1. CaAgTeF (P4/nmm): r²SCAN me* 0.26 m₀
2. Ge₆SnSe₈ (No. 148), +2.4% shear strain between [1-100] and [0001]: rev-vdW-DF2 (remark: doubtful: the gap is so narrow that the bands may be inverted) me* 0.79 m₀
3. Sn3O4 (P21/c): AK13 me* 0.63 m₀
4. B5AlN4P2 (R3), -0.5% biaxial strain in the (0001) plane: HSE me* 0.66 m₀